Computed values

RPBE//r2SCAN+rVV10 predicts that the reaction HCl(g) → Cl(surface) + 1/2 H2(g) on Si(111), with one Cl on each top Si atom, after adsorbing 3.5 Cl per nm² (1.15 nm² cell) (remark: r2SCAN+rVV10 missed its lab check on metals; a rebuilt layer, which a real surface needn't reach) has an integral reaction energy at this coverage, averaged from zero coverage of 0.46 eV.
HSE06//r2SCAN+rVV10 gives the reaction 2 N(surface) + 3/2 O2(g) → 3 O(surface) + N2(g) on rearranged form of bare β-Si3N4(0001), after replacing 2 N by 3 O at 5.3 places per nm² (A = 1.50 nm² per surface cell) (remark: not checked against measurements; a rebuilt layer, which a real surface needn't reach; its edge-sharing tetrahedra may be unusually reactive; the slab may be too thin) an integral reaction energy at this coverage, averaged from zero coverage of -10.63 eV.
rev-vdW-DF2//r2SCAN+rVV10 gives the reaction H2S(g) → S(surface) + H2(g) on S/Cu(110) with 1.4 S atoms nm⁻² adsorbed on the originally clean surface (A = 0.72 nm² per surface cell) (remark: r2SCAN+rVV10 missed its lab check) an integral reaction energy at this coverage, averaged from zero coverage of -1.68 eV.
r2SCAN+rVV10 gives the reaction HBr(g) → Br(surface) + 1/2 H2(g) on Br/Al(111) with 14.5 Br atoms nm⁻² adsorbed on the originally clean surface (A = 0.83 nm² per surface cell) (remark: this method missed its lab check; a rebuilt layer, which a real surface needn't reach) an integral reaction energy at this coverage, averaged from zero coverage of -1.30 eV.
HSE06//r2SCAN+rVV10 predicts that the reaction O(surface) + Cl2(g) → 2 Cl(surface) + 1/2 O2(g) on surface of amorphous HfO2, initially clean, on which O atoms at an areal density of 2.5 nm⁻² have each been replaced with 2 Cl (A = 1.20 nm² per surface cell) (remark: not checked against measurements; a rebuilt layer, which a real surface needn't reach; one patch of a glass that a learned potential made) has an integral reaction energy at this coverage, averaged from zero coverage of -1.16 eV.